Task: estimate the LAK + Boltzmann transport with a constant mean free path result for delta-Ni5Ga3 (r2SCAN cell and atomic positions, with b > a > c) (remark: the same calculation in r2SCAN missed its lab check).
Answer: apparent carrier density 1/(e·abs(⟨R_H⟩)) at 295 K 2.80 ×10²² cm⁻³ and Hall mobility μ_H at 295 K per nanometer of mean free path 1.69 cm²/(V s)

Q: What does HSE06+D3(BJ) give for an O dangling bond with two Hf back bonds close to the interface of amorphous HfO2 on monolayer MoS2 (1.2 Å deep in a-HfO2, measured from interface 1) (remark: one site in one model; this method missed its lab check)?
A: The effective correlation energy U (negative for negative-U behavior), charge state 0 is -0.46 eV.

Task: estimate the HSE06 at r2SCAN's lattice result for the N interstitial complexed with Cl at the C position in 4H-SiC in P63mc, No. 186 (4H, q = 0, Cs symmetry).
Answer: average distance between the defect N atom and 2 neighboring Si atoms 1.694 Å

Task: estimate the RPBE on rescaled rev-vdW-DF2 geometries result for outward diffusive transport of oxygen at the aluminum termination of θ-CuAl2(001) (oxygen overlayer of 5.5 atoms/nm² (4 per cell), most loosely bound atom migrating from its most stable interstitial site in the top 2.15 Å to its most stable adsorption site, others left adsorbed) (remark: not checked against measurements).
Answer: overall activation energy (no ZPE) 0.85 eV

Q: What does rev-vdW-DF2 give for C2H4 adsorbed on Al-terminated RuAl(100)?
A: The ΔZPE of adsorption is 0.01 eV, the q_Bader(ads) is -1.44 e, the ΔΦ (after minus before adsorption) at one adsorbate per 1.07 nm² is 0.56 eV and the highest harmonic vibrational frequency of the adsorbate is 2935 cm^-1.

Task: estimate the r2SCAN meta-GGA result for rhombohedral InGaZnO4 (R3m) with Zr substituting for 25% of the Zn (3.1×10²¹ dopants per cm³) (crystal with Ga and Zn in separate layers, periodic array of neutral dopants, at the undoped r2SCAN lattice, site symmetry 3m) (remark: not checked against measurements).
Answer: interatomic distance from Zr averaged over its first nearest neighbors (1NN) 1.985 Å, shortest bond length around Zr 1.984 Å, longest Zr nearest-neighbor bond length 1.987 Å, Zr offset from the regular lattice position 0.05 Å and mean radius R_1 of the replaced atom's first coordination shell in the dopant-free host 1.987 Å

Q: What does HSE06 on r2SCAN+rVV10 geometries give for polar orthorhombic (Pca21) HfO2 with C on 6.25% of the cation sites (stress-free, one quasi-random Hf30C2O64 cell, uniform polarization reversal with oxygen crossing the cation planes, through Pbcm) (remark: not checked against measurements)?
A: The polarization reversal barrier is 285.8 meV per formula unit.

Task: estimate the transition-state theory on RPBE//r2SCAN+rVV10 result for the reaction Zn(CH3)2(g) + H* → ZnCH3* + CH4(g) (exchange with a surface group; the molecule's C atom bonds to the surface group's H atom, and the rest of the molecule stays on the surface) at a surface P atom on H-covered In0.5Ga0.5P(001)-2×2 (1 H/dimer, cell area 1.28 nm²) (remark: not checked against measurements; one random arrangement of the alloy).
Answer: base-10 logarithm of the per-site rate (s⁻¹, per free site) of barrier crossing from the gas at 1 Torr and 400 °C -7.3, base-10 logarithm of the per-site rate (s⁻¹, per free site) of barrier crossing from the gas at 1 Torr and 550 °C -5.5 and base-10 logarithm of the per-site rate (s⁻¹, per free site) of barrier crossing from the gas at 1 Torr and 700 °C -4.3